{"compound": "ordered Ti0.5Hf0.5S2", "space_group": "P3m1", "method": "PET-OMAD-S+D3(BJ) (machine-learned potential)", "elastic constant C44 [GPa]": 12.76, "Poisson's ratio (Hill average)": 0.253}
{"compound": "HfNbN2", "space_group": "P-6m2", "method": "MACE-MPA-0 (machine-learned potential)", "elastic constant C44 [GPa]": 163.3, "Poisson's ratio (Hill average)": 0.275, "longitudinal speed of sound in a polycrystal [km/s]": 6.907, "transverse speed of sound in a polycrystal [km/s]": 3.847, "elastic Debye temperature [K]": 571.4}
{"compound": "KScSn2O6", "space_group": "P4/mmm", "method": "CHGNet 0.3.0 (machine-learned potential)", "elastic constant C44 [GPa]": 3.61, "Poisson's ratio (Hill average)": 0.403}
{"compound": "ordered HfGe0.5Si0.5O4", "space_group": "I-4", "method": "MACE-MPA-0 (machine-learned potential)", "elastic constant C44 [GPa]": 76.54, "Poisson's ratio (Hill average)": 0.311, "longitudinal speed of sound in a polycrystal [km/s]": 6.669, "transverse speed of sound in a polycrystal [km/s]": 3.494, "elastic Debye temperature [K]": 535.5}
{"compound": "ScAl3O6", "space_group": "P-3m1", "method": "MACE-MPA-0 (machine-learned potential)", "elastic constant C44 [GPa]": 138.1, "Poisson's ratio (Hill average)": 0.279, "longitudinal speed of sound in a polycrystal [km/s]": 9.461, "transverse speed of sound in a polycrystal [km/s]": 5.237, "elastic Debye temperature [K]": 807.0}
{"compound": "Ag2CaNI", "space_group": "P4/mmm", "method": "PET-MAD-S 1.6 (machine-learned potential)", "elastic constant C44 [GPa]": 28.39}
{"compound": "CsCl-type MgLi", "method": "DFT (PBE)", "elastic constant C44 [GPa]": 28.58}
{"compound": "Co3PdGeSi3", "space_group": "R3", "method": "MACE-MPA-0 (machine-learned potential)", "elastic constant C44 [GPa]": 74.01}
{"compound": "InCuGa2O4", "space_group": "P-6m2", "method": "DFT (PBEsol)", "elastic constant C44 [GPa]": 36.98, "Poisson's ratio (Hill average)": 0.308, "longitudinal speed of sound in a polycrystal [km/s]": 6.034, "transverse speed of sound in a polycrystal [km/s]": 3.176, "elastic Debye temperature [K]": 464.2}
{"compound": "AgCo2Ni", "space_group": "I4/mmm", "method": "SevenNet-l3i5 (machine-learned potential)", "elastic constant C44 [GPa]": 90.43, "Poisson's ratio (Hill average)": 0.340, "longitudinal speed of sound in a polycrystal [km/s]": 5.365, "transverse speed of sound in a polycrystal [km/s]": 2.645, "elastic Debye temperature [K]": 379.2}
{"compound": "GaAlN2", "space_group": "P3m1", "system": "on the lattice of InAlN2", "method": "SevenNet-l3i5 (machine-learned potential)", "elastic constant C44 [GPa]": 81.36, "Poisson's ratio (Hill average)": 0.146, "longitudinal speed of sound in a polycrystal [km/s]": 7.475, "transverse speed of sound in a polycrystal [km/s]": 4.813, "elastic Debye temperature [K]": 664.1}
{"compound": "BiRhO2S", "space_group": "P4mm", "method": "MACE-MPA-0 (machine-learned potential)", "elastic constant C44 [GPa]": 6.27, "Poisson's ratio (Hill average)": 0.400}